Calculated properties

r2SCAN meta-GGA run on K2HgSiSe4 in I-42m, +2.4% uniaxial deformation along [001], cell otherwise fixed finished: energy relative to the unstrained cell = 3.738 meV/atom, uniaxial stress, positive in tension = 1.791 GPa
r²SCAN+rVV10 run on B-type scandium sesquioxide in C2/m, -1.5% uniaxial deformation along [001] finished: energy relative to the unstrained cell = 2.536 meV/atom, uniaxial stress, positive in tension = -4.902 GPa
WC run on SrCaGe2Se4 in P2/m, +1.2% biaxial strain in the (001) plane finished: energy relative to the unstrained cell = 1.824 meV/atom, mean in-plane stress, positive in tension = 0.939 GPa
r2SCAN meta-GGA run on ScBiO3 in Cc, (001) biaxial strain, ε_∥ = +3%, ε_⊥ = 0 finished: energy relative to the unstrained cell = 14.94 meV/atom, mean in-plane stress, positive in tension = 5.426 GPa